Calculated properties

Crystal, Space group, Method, Result
C11H14ClN3O3S, "P-1, #2", HSE06 hybrid DFT, calculated band gap 2.70 eV
W2Sr5N7, "P-1, #2", r2SCAN meta-GGA, elastic constant (C44) 34.8 GPa; elastic constant (C55) 27.1 GPa; elastic constant (C66) 39.7 GPa; elastic constant (C14) 6.1 GPa; elastic constant (C15) 10.4 GPa; elastic constant (C16) -7.0 GPa
CuGe2P3, "Cc, #9", r2SCAN meta-GGA, mean Bader charge (Cu) 0.27 e; mean Bader charge (Ge) 0.72 e; mean Bader charge (P) -0.57 e
Sr2Ag3InGa4, P-4m2, r2SCAN meta-GGA, mean Bader charge (Sr) 1.40 e; mean Bader charge (Ag) -0.68 e; mean Bader charge (In) -0.07 e; mean Bader charge (Ga) -0.17 e
ZrCu3Si2, C2/m, r2SCAN meta-GGA, reflectance (450 nm) 49 %; reflectance (550 nm) 50 %; reflectance (633 nm) 49 %; reflectance (650 nm) 49 %
ZnZr6Te2, "P-62m, #189", r2SCAN meta-GGA, unscreened plasma energy of free electrons 2.02 eV; least unscreened plasma energy over polarisations 1.80 eV; lowest plasmon 17.36 eV; sunlight absorbed by an opaque piece 43 %; daylight through a 10 nm film 23 %; width of hyperbolic range 0.00 eV
Zn6AuCu, "P-1, #2", r2SCAN meta-GGA, shear modulus 39.5 GPa; Young's modulus 105 GPa; Poisson ratio 0.33; density 9.40 g/cm³; hydrostatic bulk modulus 105 GPa; universal anisotropy index 0.30
Co3La2Si5, "Ibam, #72", r2SCAN meta-GGA, field gradient Vzz (La) 4.20 ×10²¹ V/m²; field gradient's asymmetry (La) 0.35; quadrupole coupling size (La) 20.9 MHz; highest NQR line (La) 4.43 MHz